DFT results

When SrY2S3 in P-3m1 (P-3m1 order with 33% unlike pairs) is calculated with r2SCAN meta-GGA, the density of states within about 0.4 eV of the Fermi level is 0.323 states/eV per atom.